Simulation summary

HSE06 + SOC gives holes in Na(CH4ON2)Cl·H2O (space group C2) (remark: The holes are so heavy that they may hop rather than move in bands, which the calculation assumes) a Seebeck coefficient at 600 K and a carrier concentration of 1e+18 cm⁻³ of 794 μV K⁻¹, a Seebeck coefficient at 600 K and a carrier concentration of 1e+19 cm⁻³ of 595 μV K⁻¹, a Seebeck coefficient at 600 K and a carrier concentration of 1e+20 cm⁻³ of 397 μV K⁻¹ and a Seebeck coefficient at 600 K and a carrier concentration of 1e+21 cm⁻³ of 198 μV K⁻¹.

r2SCAN + SOC predicts that holes in MoO3 (space group Pc) has a Seebeck coefficient at 600 K and a carrier concentration of 1e+18 cm⁻³ of 837 μV K⁻¹, a Seebeck coefficient at 600 K and a carrier concentration of 1e+19 cm⁻³ of 639 μV K⁻¹, a Seebeck coefficient at 600 K and a carrier concentration of 1e+20 cm⁻³ of 442 μV K⁻¹ and a Seebeck coefficient at 600 K and a carrier concentration of 1e+21 cm⁻³ of 256 μV K⁻¹.

r2SCAN + SOC predicts that electrons in GeSb2Te4 (space group R3m) (remark: The undoped crystal's own electrons and holes change the coefficient by 10 μV/K or more up to 10¹⁹ per cm³ at 300 K, up to 10²⁰ at 600 K and up to 10²⁰ at 900 K, and the second set's often at heavier doping and lower temperature too. Those values, of which some even have their sign reversed, hang on the overlap, and on giving electrons and holes the same relaxation time. r2SCAN can close a real gap. HSE06 gives these bands no gap) has a Seebeck coefficient at 600 K and a carrier concentration of 1e+18 cm⁻³ of 24 μV K⁻¹, a Seebeck coefficient at 600 K and a carrier concentration of 1e+19 cm⁻³ of 13 μV K⁻¹, a Seebeck coefficient at 600 K and a carrier concentration of 1e+20 cm⁻³ of -60 μV K⁻¹ and a Seebeck coefficient at 600 K and a carrier concentration of 1e+21 cm⁻³ of -104 μV K⁻¹.

HSE06 + SOC predicts that holes in α-HfW2O8 (remark: The holes are so heavy that they may hop rather than move in bands, which the calculation assumes) has a Seebeck coefficient at 600 K and a carrier concentration of 1e+18 cm⁻³ of 799 μV K⁻¹, a Seebeck coefficient at 600 K and a carrier concentration of 1e+19 cm⁻³ of 600 μV K⁻¹, a Seebeck coefficient at 600 K and a carrier concentration of 1e+20 cm⁻³ of 402 μV K⁻¹ and a Seebeck coefficient at 600 K and a carrier concentration of 1e+21 cm⁻³ of 201 μV K⁻¹.

HSE06 + SOC predicts that holes in In3(BF4)F2 (space group Cmcm) has a Seebeck coefficient at 600 K and a carrier concentration of 1e+18 cm⁻³ of 638 μV K⁻¹, a Seebeck coefficient at 600 K and a carrier concentration of 1e+19 cm⁻³ of 440 μV K⁻¹, a Seebeck coefficient at 600 K and a carrier concentration of 1e+20 cm⁻³ of 244 μV K⁻¹ and a Seebeck coefficient at 600 K and a carrier concentration of 1e+21 cm⁻³ of 77 μV K⁻¹.

r2SCAN + SOC gives holes in BN (space group P63/mmc) a Seebeck coefficient at 600 K and a carrier concentration of 1e+18 cm⁻³ of 637 μV K⁻¹, a Seebeck coefficient at 600 K and a carrier concentration of 1e+19 cm⁻³ of 439 μV K⁻¹, a Seebeck coefficient at 600 K and a carrier concentration of 1e+20 cm⁻³ of 246 μV K⁻¹ and a Seebeck coefficient at 600 K and a carrier concentration of 1e+21 cm⁻³ of 91 μV K⁻¹.

r2SCAN + SOC gives holes in Al2MoO6 (space group P42/mnm) (remark: The undoped crystal's own electrons and holes change the coefficient by 10 μV/K or more up to 10¹⁸ per cm³ at 900 K, and the second set's often at heavier doping and lower temperature too. Those values hang on the gap, and on giving electrons and holes the same relaxation time. r2SCAN usually makes a gap too narrow. HSE06 gives these bands a gap of 2.21 eV) a Seebeck coefficient at 600 K and a carrier concentration of 1e+18 cm⁻³ of 653 μV K⁻¹, a Seebeck coefficient at 600 K and a carrier concentration of 1e+19 cm⁻³ of 455 μV K⁻¹, a Seebeck coefficient at 600 K and a carrier concentration of 1e+20 cm⁻³ of 260 μV K⁻¹ and a Seebeck coefficient at 600 K and a carrier concentration of 1e+21 cm⁻³ of 94 μV K⁻¹.

r2SCAN + SOC gives negative charge carriers (e⁻) in stillwellite-type LaGeBO5 (space group P31) a Seebeck coefficient at 600 K and a carrier concentration of 1e+18 cm⁻³ of -557 μV K⁻¹, a Seebeck coefficient at 600 K and a carrier concentration of 1e+19 cm⁻³ of -361 μV K⁻¹, a Seebeck coefficient at 600 K and a carrier concentration of 1e+20 cm⁻³ of -180 μV K⁻¹ and a Seebeck coefficient at 600 K and a carrier concentration of 1e+21 cm⁻³ of -50 μV K⁻¹.